the gas-phase dissociative electron attachment e⁻ + NbO2Cl → NbOCl⁻ + O / r2SCAN-D4//ωB97X-D3(BJ) (remark: not checked against measurements) / thermochemical threshold energy at 0 K: 5.18 eV
the product complex of the gas-phase protolysis Ir(EtCp)(cod) + N2H4 → Ir(NH2NH)(cod) + EtCpH, singlet; EtCpH: 1-ethylcyclopentadiene, cod: 1,5-cyclooctadiene / ωB97X-D3(BJ) / entropy at 298 K and 1 bar relative to the separated reactants: -191.4 J/(mol K) / total Hirshfeld charge on the first reactant's atoms: -0.08 e
bare RuAl(110) surface, F atom (in C2H6FSi; bonded to Si, and to Ru of the surface) of reacted SiMe3F (split into C2H6FSi (on Ru) and CH3 (on Ru)), surface coverage 1.00 nm⁻² / r2SCAN+rVV10 (remark: other products may be lower) / bond length F-Si: 1.69 Å / bond length F-Ru (to the surface): 2.26 Å / height above the adsorbate-free surface's top heavy atom: 2.3 Å
gaseous ReO2Cl2, name: dichlorodioxorhenium / ωB97M-V//ωB97X-D3(BJ) / Re 5d share of the orbital emptied by vertical ionization: 52 % / Cl 3p share of the orbital emptied by vertical ionization: 28 % / O 2p share of the orbital emptied by vertical ionization: 16 % / root-mean-square radius of the orbital emptied by vertical ionization: 1.7 Å
amorphous HfO2 with 6.7 OH per nm², benzoic acid adsorbed, 1.19 nm² cell / r2SCAN+rVV10 (remark: one patch of a glass that a learned potential made) / shortest distance from the molecule's O to the surface's Hf: 2.29 Å / shortest distance from the molecule's H to the surface's O: 1.55 Å / elongation of the molecule's most stretched O-H bond on adsorption: 6 % / net Bader charge of the adsorbed molecule: -0.03 e
AlMe3 adsorbed on fluorinated rutile TiO2(110), with 5.2 terminal F and 5.2 bridging F per nm², coverage 0.87 per nm², reacted: split into AlCH3 (on F and O) and C2H6 (unbound), 2 Al-C bonds opened and 1 C-C bond formed / rev-vdW-DF2//r2SCAN+rVV10 (remark: not checked against measurements; depends on the slab's thickness; counts from the monomer, though the vapour can be largely dimers; the surface is metastable, as it has a lower form; other products may be lower) / reactive adsorption energy from the gas (negative if exothermic): -4.49 eV
bare NiO(100) surface, reaction NiCl2(NMe3)2* + 2 H* (on O) → Ni vacancy holding 2 H + NiCl2(NMe3)2(g) at a top Ni atom (originally bonded to 5 O), A = 1.38 nm² per surface cell / RPBE//r2SCAN+rVV10 (remark: not checked against measurements) / desorption energy of the etch product: -0.27 eV
COOH* → CO* + OH* on Al-terminated Al3Ta(110) / RPBE//rev-vdW-DF2 (remark: not checked against measurements) / reaction energy (each species adsorbed separately): -0.71 eV